First-principles data

DFT-PBEsol predicts that the band of the bend of NH bonded to two Si (the higher in wavenumber of 2 such; one mode per cell) at the reacting site before the step O-H* + Hf(NMe2)4 → O-Hf(NMe2)3* + HNMe2 on β-Si₃N₄(0001) covered with OH (6.0 nm⁻²) and NH (6.0 nm⁻²) (1.5 nm² cell) (remark: not checked against measurements) has an infrared intensity (per cell, field normal to the surface) of 10 km/mol. DFT-PBEsol gives the band of the umbrella of CH3 bonded to Al (4 modes per cell) at the reacting site after the step O-SiMe3* + Al2Me6 → O-Al2Me5* + SiMe4 (earlier: SiMe3(NMe2) binds at O-H and loses NMe2 as HNMe2) on α-cristobalite SiO2(101) with 4.9 single silanols per nm² (1.6 nm² cell) (remark: not checked against measurements; the product may have lower forms) an infrared intensity (per cell, field normal to the surface) of 32 km/mol. DFT-PBEsol gives the band of the wag of GeH2 bonded to Ge (mixed with the wag of H bonded to Ge and Si; the higher in wavenumber of 2 such; one mode per cell) at the reacting site after the step Ge2H6(g) → Ge2H5* + H* (at the two atoms of one dimer (bare Si and bare Ge)) on clean 2×1-reconstructed Si(001) surface (2.4 nm² cell) (remark: not checked against measurements; the product may have lower forms) an infrared intensity (per cell, field normal to the surface) of 19 km/mol. r2SCAN+rVV10 predicts that the band of the bend of OH bonded to Ga and Hf (the lower in wavenumber of 2 such; one mode per cell) at the reacting site after the step O-H* + HfCl4 → O-HfCl3* + HCl on amorphous InGaZnO4 with 6.9 OH per nm² (1.2 nm² cell) (remark: not checked against measurements; one small patch, and a learned potential made the glass; the product may have lower forms) has an infrared intensity (per cell, field normal to the surface) of 7.1 km/mol.